Computed values

When an O atom (neighbours Ga at 1.87 Å (which has 4 O), In at 2.08 Å (5 O), In at 2.17 Å (4 O), Zn at 2.37 Å (6 O); 3.44 Å from the defect) at an O vacancy (charge +1; the missing O was bonded to 2 In, 1 Ga and 1 Zn; nearest metals In at 1.9 Å, Zn at 2.3 Å, In at 2.8 Å, Ga at 3.3 Å and Ga at 3.4 Å) in a-InGaZnO4 model prepared by cooling at 270 K/ps is calculated with LAK on r2SCAN geometries (remark: a learned potential made the glass; it may ionize in a larger cell; this form is never the stable one in HSE06), the Ns↑ − Ns↓ in the atom's PAW sphere is 0.009 electrons and the p-electron spin moment of the atom within its PAW sphere is 0.058 electrons.